Calculated properties

r²SCAN+U and HSE06 predicts that KFe(HPO3)2 (P63mc) has a maximum thickness-shear electromechanical coupling coefficient k² of 4.4 %, a maximum effective transverse piezoelectric coefficient e31,f of 0.13 C/m2 and a maximum energy harvesting figure of merit of 0.28 GPa.
HSE06 hybrid DFT predicts that holes in the valence band of sodium samarium telluride (NaSmTe2) (R-3m) has a Seebeck coefficient at 900 K and a carrier concentration of 1e+18 cm⁻³ of 688 uV/K, a Seebeck coefficient at 900 K and a carrier concentration of 1e+19 cm⁻³ of 490 uV/K, a Seebeck coefficient at 900 K and a carrier concentration of 1e+20 cm⁻³ of 297 uV/K and a Seebeck coefficient at 900 K and a carrier concentration of 1e+21 cm⁻³ of 123 uV/K.